First-principles data

[PET-MAD-S 1.6 (machine-learned potential)] Al2 La1 O6 Y1 in R32, #155, +2% uniaxial strain along [0001], other dimensions held: strain-induced change in total energy = 4.893 meV atom⁻¹, σ (uniaxial, tension positive) = 7.285 GPa
[PBE+D3(BJ)] ordered W0.5Mo0.5O2 in P-6m2, #187, -3% biaxial strain in the (0001) plane (remark: doubtful): strain-induced change in total energy = 47.45 meV atom⁻¹
[BLYP] Al1 Mg14 Sb1 in P-6m2, #187, -1.2% biaxial strain in the (10-10) plane (remark: doubtful): strain-induced change in total energy = 1.077 meV atom⁻¹
[LDA] Hg1 O1 in P3221, #154, +0.75% biaxial strain in the (0001) plane: strain-induced change in total energy = 0.331 meV atom⁻¹, mean biaxial stress (tension positive) = 0.444 GPa
[LDA] stishovite (SiO2), +2.4% uniaxial strain along [110], other dimensions held: strain-induced change in total energy = 8.446 meV atom⁻¹, σ (uniaxial, tension positive) = 14.14 GPa
[rigid-ion Morse (force field)] MgO in Fm-3m, -2.4% uniaxial strain along [111]: strain-induced change in total energy = 4.442 meV atom⁻¹, σ (uniaxial, tension positive) = -6.117 GPa
[rigid-ion Morse (force field)] Mg1 O6 Zn5 in P31m, #157, -2.25% biaxial strain in the (0001) plane, other dimensions held: strain-induced change in total energy = 13.43 meV atom⁻¹, mean biaxial stress (tension positive) = -8.609 GPa
[GGA-PBEsol] ordered Si0.5Ge0.5 in Pmma, #51, +2.4% biaxial strain in the (100) plane, other dimensions held: strain-induced change in total energy = 14.84 meV atom⁻¹, mean biaxial stress (tension positive) = 4.402 GPa